DFT results

* monoclinic hafnia in P2_1/c, monoclinic, Fe_i, charge +1, spin 3/2, about Ci symmetry, nucleus: O with 4 Hf at 2.16 to 2.26 Å, 3.11 Å from the atom with the most spin, mean of 2 alike: r2SCAN on HSE06 geometries (remark: the sign means little, as η is near 1) ¹⁷O quadrupole coupling constant 0.53 MHz
* quartz (silicon dioxide) in P3_221, trigonal, Be_Si, charge -1, spin 1/2, about C1 symmetry, nucleus: O with 2 Si at 1.61 to 1.63 Å, 4.8 Å from the atom with the most spin: r2SCAN on HSE06 geometries ¹⁷O quadrupole coupling constant -5.30 MHz, net spin within the atom's Voronoi cell 0.027 electrons